TaPd2 intermetallic in I4/mmm, #139; HSE06 hybrid DFT; single-crystal elastic constant C13 154.2 GPa; single-crystal elastic constant C33 379.8 GPa; single-crystal elastic constant C44 90.31 GPa; Poisson's ratio (Voigt–Reuss–Hill average) 0.356
ScNa2O6I in R-3, #148; DFT (PBEsol); single-crystal elastic constant C13 75.02 GPa; single-crystal elastic constant C33 208.3 GPa; single-crystal elastic constant C44 52.30 GPa; Poisson's ratio (Voigt–Reuss–Hill average) 0.280; longitudinal acoustic velocity (polycrystalline average) 6.916 km/s; vt (polycrystal) 3.825 km/s
francium magnesium hydride Fr2MgH4 in I4/mmm, #139; DFT (PBEsol); single-crystal elastic constant C13 6.89 GPa; single-crystal elastic constant C33 29.26 GPa; single-crystal elastic constant C44 8.97 GPa; Poisson's ratio (Voigt–Reuss–Hill average) 0.188; longitudinal acoustic velocity (polycrystalline average) 2.467 km/s; vt (polycrystal) 1.529 km/s
B2NP in P3m1; GFN1-xTB (tight binding); single-crystal elastic constant C13 80.05 GPa; single-crystal elastic constant C33 621.3 GPa; single-crystal elastic constant C44 149.1 GPa; Poisson's ratio (Voigt–Reuss–Hill average) 0.184; empirical-model Hv 26.32 GPa; longitudinal acoustic velocity (polycrystalline average) 12.08 km/s